According to GFN1-xTB (tight binding), ordered Al₀.₅Ga₀.₅P (space group Pmm2, No. 25) has a configurational energy relative to the ordered P-4m2 structure containing 22% unlike pairs of -13.09 meV per atom.